Computed values

## monoclinic PdNiGeSi (Pm, no. 6)
r2SCAN results
DOS within ~0.4 eV of EF: 0.263 states/eV per atom

## tetragonal ordered TiTa0.5Nb0.5Ru2 (P4/mmm, no. 123), 2 + 2 superlattice
PBE results
DOS within ~0.4 eV of EF: 0.748 states/eV per atom

## Nb2PSbS2 (Cm)
revPBE results
remark: doubtful: the average over energy may be far from the value at the Fermi level itself, and can even change the other way
DOS within ~0.4 eV of EF: 0.399 states/eV per atom

## monoclinic ordered Hf0.5Zr0.5Ta0.5Nb0.5S4 (Pm, no. 6), 2 + 2 superlattice
LDA results
DOS within ~0.4 eV of EF: 0.373 states/eV per atom